First-principles data

When an O atom (bonded to 2 In and 1 Ga; 2.60 Å from the defect) at interstitial H (charge -1; as H on metal; nearest metals In at 1.8 Å, In at 2.1 Å, In at 3.1 Å, Ga at 3.3 Å and Ga at 3.3 Å) in amorphous indium-gallium oxide (1:1 In:Ga) is calculated with r²SCAN (remark: such values missed their lab check; a learned potential made the glass; usually not the lowest form at this charge; includes a lasting rearrangement of the glass), the ¹⁷O quadrupole coupling C_Q (eQV_zz/h) is 4.98 MHz and the EFG tensor asymmetry is 0.44. We ran PBEsol on r2SCAN geometries on an Ga atom occupying an Ru site in amorphous Ru72B28 (site average) (remark: not checked against measurements; a learned potential made the glass) and found that its substitution energy relative to bulk Ga and bulk Ru is -0.38 eV. When an O atom (bonded to 2 In, 1 Ga and 1 Zn; 3.05 Å from the defect) at interstitial H (charge +1; as a hydroxyl; nearest metals Ga at 2.5 Å, In at 2.7 Å, In at 2.9 Å, Zn at 3.1 Å and Ga at 3.1 Å) in amorphous phase of In-Ga-Zn-O with 2:3:1 cation stoichiometry is calculated with r²SCAN (remark: such values missed their lab check; a learned potential made the glass), the ¹⁷O quadrupole coupling C_Q (eQV_zz/h) is 3.12 MHz and the EFG tensor asymmetry is 0.70. When the gas-phase dissociative ionization e⁻ + AlCl3(py) → AlCl3⁺ + pyridine + 2 e⁻ (py: pyridine) is calculated with CCSD(T)//ωB97X-D3(BJ) (remark: not checked against measurements), the thermodynamic energy threshold E_thr at 0 K is 13.31 eV. When gaseous AlH2(OtBu) (name: (tert-butoxo)dihydridoaluminium) is calculated with binary-encounter-Bethe (BEB) theory on G0W0 levels//ωB97X-D3(BJ) (remark: this method missed its lab check), the maximum total ionisation cross section by electron impact is 16.9 Å². We ran harmonic transition-state theory on optB88-vdW//rev-vdW-DF2 on the dehydrogenation of the ethyl ligand, Ru(C2H5)Cp(CO)2* → Ru(C2H4)Cp(CO)2* + H*, on Ru(10-15) bearing 8.9 CO per nm² (supercell area of 1.69 nm²) (remark: the same calculation in rev-vdW-DF2 missed its lab check on clean surfaces' barriers; may be too fast, as any rise to the separated fragments isn't counted) and found that its lg(k_fwd/s⁻¹) at 200 °C is 1.7, its lg(k_fwd/s⁻¹) at 300 °C is 3.6 and its lg(k_fwd/s⁻¹) at 400 °C is 4.9. We ran HSE06-D3(BJ)//r2SCAN+rVV10 with a ωB97M-V cluster correction on the reaction O-Si(OEt)3* + H2 → O-SiH(OEt)2* + EtOH (co-reactant's ligand exchange; following O-H* + Si(OEt)4 → O-Si(OEt)3* + EtOH; the grafted Si is bonded to one O of the surface) on α-cristobalite SiO2(101) with 4.9 single silanols per nm² (1.63 nm² cell) (remark: not checked against measurements) and found that its adsorption energy E_ads of the reactant (negative = exothermic) is -0.06 eV, its final-state energy with the by-product desorbed, referenced to the isolated reactants is 1.29 eV, its reaction energy ΔE from non-interacting reactants to adsorbed products, desorption not included is 0.78 eV and its energy cost of releasing the product molecule from the surface into the gas phase is 0.52 eV. When diffusion of the Ni self-interstitial along the coincidence interface of Pnma NiSi(010) with Ta-terminated WC-type TaN(0001) (5:19 heterointerface supercell, azimuthal angle 7.4°, misfit strain of 3.5% and -3% accommodated in TaN) is calculated with r²SCAN (remark: this method missed its lab check; an idealized interface; the defect's lowest form includes an antisite, and might come apart), the defect formation energy at the boundary minus that of the same defect in bulk NiSi is -1.27 eV. When the reaction Ni(iPr-amd)2* → Ni(iPr-amd)* + iPr-amd* on Al/Ni-terminated NiAl(110) precovered with 21.9 Ni per nm² (1.64 nm² cell, iPr-amd: N,N'-diisopropylacetamidinate) is calculated with RPBE//rev-vdW-DF2 (remark: the barrier may be far too high, as the path may not begin at the reactant's lowest pose; the surface itself rearranges; may include the slab's own magnetism; the program warned about an electronic state), the ETS relative to the gas-phase reactant is -0.68 eV. When migration of the chlorine interstitial in RuO2 (P4_2/mnm) (in its equilibrium configuration Cl kicks out a host O and occupies its site, at the rate-limiting transition state for 3D diffusion, Cl coordinated by 6 O and 3 Ru, host O displaced off-lattice) is calculated with r²SCAN (remark: run without spin, though r2SCAN would give the crystal moments), the Cl LVM energy (lowest of 3 modes, fixed host) is 29 meV, the second-lowest of the three local vibrational mode energies of Cl (host atoms fixed) is 44 meV and the energy of the highest of the three local vibrational modes of Cl in a frozen host lattice is 46 meV. When the band of the N-H stretch of hydrogen-bonded NH2 bonded to Si (one mode per cell) at the reacting site after the step N-HfCl2(NH2)* + NH3 → N-HfCl(NH2)2* + HCl (earlier: HfCl4 binds at N-H and loses Cl as HCl, then NH3 replaces the grafted group's Cl with NH2, releasing HCl) on β-Si3N4(0001) with surface densities of 6.0 nm⁻² for NH2 and 6.0 nm⁻² for NH (1.5 nm² surface cell) is calculated with rev-vdW-DF2 (remark: the product may have lower forms), the mean length of the bonds involved in the stretch is 1.036 Å. When a Ni_Sn center in rutile SnO2 (P4_2/mnm) (charge +1, spin 1/2, about C2v symmetry, nucleus: Ni with 6 O at 1.85 to 1.93 Å, part of the defect, 1.93 Å from the atom with the most spin) is calculated with DD-PBE0 on HSE06 geometries (remark: transition-metal guests' couplings missed their lab check), the isotropic ⁶¹Ni hyperfine interaction is 14.4 MHz and the dipolar hyperfine parameter T for ⁶¹Ni (A∥ = A_iso + 2T) is 1.72 MHz. When a Ga atom (in C4H10GaO3; bonded to 2 C, and to 2 O of the surface) of the adsorbed product of the step O-GaEt2* + O3 → O-GaEt(CH2CH2-OOOH)* (earlier: GaEt3 binds at O-H and loses Et as C2H6) on hydroxylated β-Ga2O3(010) surface with 5.8 terminal and 5.8 bridging OH groups per nm² (at a coverage of 0.73/nm²) is calculated with HSE06 ΔSCF on r2SCAN+rVV10 geometries (remark: its lab check passed, but had no case like this; its calibration, in a metal, may not carry over; the product may have lower forms), the EB(Ga 2p3/2) (adsorbate-free surface E_vac = 0, calibrated to one experimental line) is 1122.12 eV. We ran DFT-LDA on AbA BcB-stacked Janus bilayer WSSe (S-W-Se/Se-W-S) (biaxial strain of +2%, stacking sequence read from the bottom up, capital letters denote anions) (remark: not checked against measurements) and found that its van der Waals gap (distance between facing atomic planes) is 3.097 Å, its Δφ (electrostatic potential in vacuum, above minus below) is -59.6 mV, its in-plane rigid-layer mode frequency is 17.4 cm⁻¹, its ω_LBM (rigid layers) is 27.0 cm⁻¹, its splitting between the two highest valence bands at K is 75 meV and its average electrostatic potential at the top-layer atoms relative to the bottom-layer atoms is -57.3 mV. We ran r2SCAN+rVV10 on RuCp2 adsorbed on fluorinated monoclinic ZrO2(001), with 7.5 bridging F per nm² (associative (non-dissociative) adsorption at 0.93 nm⁻²) and found that its E_def,surf is 0.14 eV, its energy cost of distorting the adsorbate from its free geometry to its adsorbed geometry is 0.04 eV, its interaction energy of the deformed adsorbate and surface is -0.93 eV and its nonlocal correlation contribution to the adsorption energy (dispersion) is -0.45 eV. We ran transition-state theory on r2SCAN+rVV10 on a single Hf adatom on a WSe2 monolayer (remark: this method missed its lab check on barriers; the adatom is metastable, as it's lower once it enters or rearranges the surface) and found that its hop frequency per pathway in the easiest direction at 25 °C is 300 s⁻¹, its hop frequency per pathway in the easiest direction at 100 °C is 35000 s⁻¹, its hop frequency per pathway in the easiest direction at 250 °C is 8e+06 s⁻¹ and its hop frequency per pathway in the easiest direction at 400 °C is 1.6e+08 s⁻¹. We ran DD-PBE0 on interstitial F in amorphous In-Ga oxide (In:Ga = 1:5) (remark: a learned potential made the glass; not checked against measurements; a lower hop is often missed; one hop doesn't show how mobile it is) and found that its std. dev. over sites of the minimum single-hop F migration energy, charge state -1 is 0.46 eV. We ran r²SCAN on Nb_Hf–La_Hf in monoclinic HfO2 (P2_1/c) (q = 0) and found that its Bader charge of one O atom 3.0 Å from the defect center (lower value of the 2 types at that distance) is -1.35 e, its O QTAIM charge (single atom, 3.0 Å from the defect centre, higher-valued of 2 site types there) is -1.26 e, its Bader charge of one O atom 3.4 Å from the defect center is -1.35 e, its Bader charge of one O atom 3.8 Å from the defect center is -1.33 e, its Bader charge of one O atom 3.9 Å from the defect center is -1.34 e and its Bader charge of one O atom 4.0 Å from the defect center is -1.31 e. When a Cl_i center in cubic BAs (net charge +1 per defect, number density 1 x 10^20/cm^3, scattering by free charge carriers excluded) is calculated with r2SCAN + T-matrix and Boltzmann transport (remark: this method missed its lab check on dopants that give free carriers; rough, as an atom is too loosely held to be harmonic), the LTC at 300 K with the defect modelled as massless and altering only the interatomic force constants is 139 W/mK. We ran r²SCAN on the recoil ejection of As from the surface of GaAs(100)-(2×2), ending in As-S pairs (kick along the outward normal to the As atom, which has 2 As-Ga and 1 As-S bonds to the surface and is outermost, 1.28 nm² cell at 0 K) and found that its ⟨d(As-Ga)⟩ to the surface before the kick is 2.52 Å, its arsenic–sulfur bond length to the surface before the kick is 2.36 Å, its q_Bader of the kicked As (before the kick) is -0.10 e, its average Bader charge on the bonded Ga neighbours prior to recoil is 0.77 e and its average Bader charge on the bonded S neighbours prior to recoil is -0.76 e. When the reaction Mo((CH3)3CN)2Cl2(g) + SiH4(g) → Mo(s) + 2 CH3C(CH2)CH3(g) + SiCl2(g) + 3 H2(g) + N2(g) is calculated with RPBE//rev-vdW-DF2 (remark: this method missed its lab check, putting depositions too far uphill), the electronic energy change of the reaction, ΔE is 2.04 eV, the Gibbs free energy of reaction at 200 °C and 1 bar partial pressure of each gas is -1.90 eV, the Gibbs free energy of reaction at 300 °C and 1 bar partial pressure of each gas is -2.61 eV and the Gibbs free energy of reaction at 400 °C and 1 bar partial pressure of each gas is -3.33 eV. When W diffusion along the Cu(111)/β-Si3N4(0001) coincidence interface (9:1 heterointerface supercell, azimuthal angle 0°, misfit strain of -0.3% and -0.3% accommodated in Si3N4) is calculated with RPBE (remark: the same calculation in r2SCAN missed its lab check; an idealized interface), the diffusion barrier of the W_CuV_Cu pair along [-101] is 1.35 eV and the diffusion barrier of the W_CuV_Cu pair along [1-21] is 1.35 eV. When a Pd_Ga center in GaP (charge 0, spin 3/2, about Td symmetry, nucleus: Ga with 4 P at 2.36 to 2.37 Å, 3.84 Å from the atom with the most spin, mean of 12 alike) is calculated with HSE (remark: the ground state is unsure; the isotropic part lacks core polarization), the principal value of A(⁶⁹Ga) closest to zero is 3.03 MHz, the gallium-69 hyperfine parameter along the principal axis of second-strongest coupling is 3.44 MHz and the ⁶⁹Ga A-tensor eigenvalue of largest magnitude is 8.60 MHz. We ran optB88-vdW//rev-vdW-DF2 on the reaction SiH2I2* → SiHI2* + H* on Si-terminated tetragonal MoSi2(112) precovered with 3.6 (Cp) per nm² (supercell area of 1.65 nm²) (remark: the same calculation in rev-vdW-DF2 missed its lab check on clean surfaces' barriers; the layer rearranges into a higher form than its reference, and a lower one may exist; the search may have missed a lower arrangement of the layer; the barrier may be too low, as DFT didn't follow the whole path; the clean surface was searched harder than the layer; the clean surface's cell may differ in width) and found that its change in transition-state energy from the clean surface, with both energies relative to the gas is 1.20 eV.